Computed values

We ran revPBE+D3(BJ) on ordered Sn0.5Ge0.5O2 (space group F222) and found that its SnO2–GeO2 mixing energy (I41/amd endmembers as reference) is 48.90 meV atom⁻¹.